DFT results

* CaHg2Cd2O4(OH)Cl (space group P63mc, No. 186): HSE06+D3 enthalpy of formation -1.23 eV per atom
* Th2Co2In (space group P4/mbm): PBEsol bulk modulus B0 114 GPa
* SrGeOSe2(102) (space group P212121, No. 19): r2SCAN+rVV10 surface energy per unit area 0.57 J m⁻²
* SnB2O4 (space group Pbcn): r2SCAN mass per unit volume 4.20 g cm⁻³, E_hull (compound itself excluded from the hull) 38 meV/atom, atomisation energy per atom 6.02 eV per atom
* magnesium pyrosulfate (MgS2O7) (space group Pa-3, No. 205): r2SCAN r2SCAN electronic dielectric constant 2.23
* LiGdSi2N4 (space group Pc, No. 7): an estimate of Ce³⁺'s light (r2SCAN+U ΔSCF and a learned potential's force constants) predicted Stokes shift ΔS of the Ce³⁺ activator 0.50 eV, estimated spectral width of each of the two luminescence bands of trivalent cerium at 300 K 290 meV
* Sm6WMo5O18 (space group P21), neutral Mo vacancy: r2SCAN+U (remark: 4f moments left out) change in total cell magnetization due to one vacancy 0.00 μB
* NaPd5 (space group P6/mmm, No. 191): r2SCAN bulk modulus B0 117 GPa
* KSc3S5 (space group Pnma, No. 62): r2SCAN bulk modulus B0 46 GPa
* W3OsC2 (space group P-6m2, No. 187): r2SCAN enthalpy of formation -0.07 eV per atom
* potassium trivanadate (KV3O8) (space group P21/m, No. 11): r2SCAN+rVV10 magnetization M 0.00 Bohr magnetons per atom
* HfAs2O7 (space group C2): r2SCAN V/N 14.1 Å³ per atom